First-principles data

## Ag2PdPtS4(1 0 -1) (C2/m, monoclinic)
DFT-r2SCAN results
surface energy γ: 0.6 J/m^2

## AgAsCa2Ni2O12V2 (P21/c, monoclinic), temperature: 300
r²SCAN+U results
four-phonon contribution to the total scattering rate of heat-carrying phonons at 300 K (BTE, r2SCAN+U): 19.0 %
MFP above which phonons contribute half of κL at 300 K from the Boltzmann transport equation with r²SCAN+U: 3.2 nm

## V5MoSi2 (P-4m2)
DFT-r2SCAN results
shear modulus: 101 GPa
E-modulus: 262 GPa

## WO3 (Aem2)
DFT-HSE06 results
total magnetic moment per atom: 0.0 μ_B/atom

## NiBe (Pm-3m)
DFT-r2SCAN results
r.m.s. velocity on the Fermi surface: 4.86 10⁵ m/s
Drude plasma frequency for E ∥ a: 6.54 eV
b-axis plasma frequency: 6.54 eV
intraband plasma frequency for c-axis polarisation: 6.54 eV

## NbTi2(0001) (P6/mmm, hexagonal)
DFT-r2SCAN results
surface energy γ: 2.2 J/m^2

## Cs6K4Pd3Pt2C10 (C2/m)
DFT-r2SCAN results
formation energy from the elements: -0.1 eV/atom

## Br6H8Mg2O8Zn3 (P-1, triclinic)
r²SCAN+rVV10 results
theoretical Kane energy parameter of the lowest vertical band-to-band transition: 0.00 eV

## Bi2HgO4 (C2/m, monoclinic)
r²SCAN+rVV10 results
bulk elastic modulus: 51 GPa

## C3N2Nb2Ti3 (R-3m, rhombohedral)
DFT-r2SCAN results
crystallographic density Dx: 6.31 g/cc
E_coh per atom: 7.16 eV/atom
total density of states (TDOS) at EF: 0.354 per eV per atom

## O12Si5Ti (C2, monoclinic)
DFT-r2SCAN results
shear modulus: 33 GPa
E-modulus: 73 GPa

## Ca4Sb2S (I-42d), (112) surface
r²SCAN+rVV10 results
remark: may be polar
surface energy γ: 0.7 J/m^2

## Y2Zr2O7 (yttrium zirconate) (Fd-3m, cubic)
DFT-r2SCAN results
crystallographic density Dx: 5.43 g/cc
decomposition energy (negative if stable): 55 meV per atom
E_coh per atom: 7.37 eV/atom

## ZrSe2 (zirconium diselenide) (Fd-3m, cubic)
r²SCAN+rVV10 results
minimum directional electron effective mass: 0.28 m₀
electron effective mass in the heaviest direction: 0.28 m₀
vertical energy gap from the conduction band edge to the next band up: 0.00 eV
minimum interband spacing to the next-higher band over near-edge electron states: 0.00 eV
splitting between the spin-up and spin-down conduction band minima: 0.00 eV
lowest hole effective mass in any crystal direction: 0.52 m₀

## SiTc2V (P4/mmm, tetragonal)
DFT-PBEsol results
shear modulus: 108 GPa
E-modulus: 286 GPa

## α2-GaTi3
DFT-r2SCAN results
formation energy from the elements: -0.3 eV/atom